crystal & space group & case & functional & VBM depth below vacuum [eV] & lab value \\
\hline
zinc blende InP (1 1 0) surface & - & 14.5 Å film & WC & 5.17 & ionisation energy 5.69 eV ((110) face, photothreshold) \\
ZrSiO$_4$ (1 0 0) surface & I$\bar{4}$m2, tetragonal & 9.3 Å film & r²SCAN & 5.60 & - \\